DFT results

crystal; case; method; remark; result
polar orthorhombic (Pca21) Hf0.5Zr0.5O2 with Sr on 3.12% of the cation sites and compensating vacancies on 1.56% of the O sites; epitaxially strained to the (001) plane of the polar phase at -2% biaxial strain, in its own lowest-energy orientation, single Zr16Hf15SrO63 SQS; DFT (r2SCAN); not checked against measurements; relative energy with respect to the ferroelectric Pca2_1 film -22.9 meV per formula unit
hydroxylated m-ZrO2(-111) at a bridging OH coverage of 4.5 nm⁻²; O atom (bonded to C, and to Zr of the surface) of intact adsorbed tBuCOOH, θ = 0.75 nm⁻²; HSE06 ΔSCF on r2SCAN+rVV10 geometries; "its lab check passed, but had no case like this; at best metastable, as a reacted form is lower"; "O 1s BE (vs. E_vac of the adsorbate-free surface, one-point calibration to experiment) 537.15 eV; O 1s binding energy shift relative to the substrate peak 2.51 eV"
amorphous In-Ga-Zn oxide (In:Ga:Zn = 3:2:1); "In atom (bonded to 6 O; to 5 O without the defect; 2.75 Å from the defect) at interstitial H (charge -1; as a hydroxyl; nearest metals Ga at 2.5 Å, Ga at 2.6 Å, Ga at 2.6 Å, In at 2.8 Å and In at 2.8 Å)"; DFT (r2SCAN); "such values missed their lab check, which had only other elements; a learned potential made the glass; it may ionize in a larger cell; metals trap two of the electrons, and in HSE06 such forms are almost never as stable as charge +1; includes a lasting rearrangement of the glass"; "nuclear quadrupole interaction constant C_Q(¹¹⁵In) 184 MHz; quadrupole asymmetry parameter η 0.34"
Si(100)-(2×1) with H-saturated dimers (1 H on each dimer Si); one impact of a neutral 25 eV Kr atom, normal incidence, b = 1.92 Å and 0.14 Å to Si atoms at 1.2 Å and 2.5 Å below the top respectively, Ts = 0 K, taken at maximum projectile force; r2SCAN molecular dynamics; one trajectory, not a mean; "net force on the projectile 14.2 eV/Å; internuclear distance between the projectile and the closest Si atom 1.88 angstrom; kinetic energy (KE) of the impinging particle 9.64 eV"